Calculated properties

Cr4S3OBr4, isolated sheet, in-plane strain: +1%, biaxial | LDA (remark: doubtful) | valence band maximum below the vacuum level: 5.73 eV
SnZr2S6, isolated sheet | GGA-PBEsol | valence band maximum below the vacuum level: 6.56 eV
NbSeI2, isolated sheet, in-plane strain: -1.2%, biaxial | GGA-PBEsol | valence band maximum below the vacuum level: 5.21 eV
TlI, isolated sheet, in-plane strain: +1.5%, biaxial | LAK | valence band maximum below the vacuum level: 5.52 eV
SbAlSe2Te, isolated sheet, cell parameters taken from SbScSe2Te | GGA-PBE (remark: doubtful) | valence band maximum below the vacuum level: 5.25 eV
TiS2, isolated sheet | GGA-PBE | valence band maximum below the vacuum level: 5.78 eV
GeTe, isolated sheet, in-plane strain: +1%, biaxial | GGA-PBEsol | valence band maximum below the vacuum level: 4.20 eV
HfZrTiSe6, isolated sheet | GGA-PBEsol | valence band maximum below the vacuum level: 5.36 eV